DFT results

compound, case, theory, remark, result
amorphous SiO2 with 4.1 OH per nm², "O atom (in a molecule with no bond to the surface; bonded to C; one of 2 alike) of intact adsorbed RuCpEt(CO)2, coverage 0.69 per nm²", PBEsol ΔSCF on r2SCAN+rVV10 geometries, "its lab check passed, but had no case like this; one small patch, and a learned potential made the glass; the surface is metastable, as it has a lower form", O 1s core-electron binding energy (CEBE) from the adsorbate-free substrate's vacuum level on a scale anchored to one measured line 538.21 eV; binding energy offset of the oxygen 1s photoemission peak from the substrate's own peak 0.05 eV
hydroxyl-covered (0001) face of alpha-Al2O3 bearing 15.3 bridged OH groups per square nanometre, "surface O atom (bonded to H and 2 Al, and to Ta of the adsorbate; donating 2 H bonds to O; level with the adsorbate-free surface's top heavy atom; O-Al 1.88 to 2.02 Å, O-adsorbate Ta 2.30 Å) beside the adsorbed product of the step O-H* + TaCl5 → O-TaCl4* + HCl, adsorption density 0.73 nm⁻²", r2SCAN ΔSCF on r2SCAN+rVV10 geometries, "its lab check passed, but had no case like this; the product may have lower forms", O 1s core-electron binding energy (CEBE) from the adsorbate-free substrate's vacuum level on a scale anchored to one measured line 535.99 eV; binding energy offset of the oxygen 1s photoemission peak from the substrate's own peak 1.75 eV; initial-state O 1s chemical shift referenced to the substrate signal 1.49 eV; ΔBE_final(O 1s) vs. substrate peak 0.26 eV
"hydroxylated monoclinic HfO2(-111), with 2.3 terminal OH and 2.3 bridging OH per nm²", "surface O atom (bonded to H and Hf, and to Si of the adsorbate; 0.2 Å above the adsorbate-free surface's top heavy atom) beside intact adsorbed Si(nPr)Cl3, coverage 0.76 per nm²", HSE06 ΔSCF on r2SCAN+rVV10 geometries, "its lab check passed, but had no case like this; at best metastable, as a reacted form is lower", O 1s core-electron binding energy (CEBE) from the adsorbate-free substrate's vacuum level on a scale anchored to one measured line 538.15 eV; binding energy offset of the oxygen 1s photoemission peak from the substrate's own peak 2.95 eV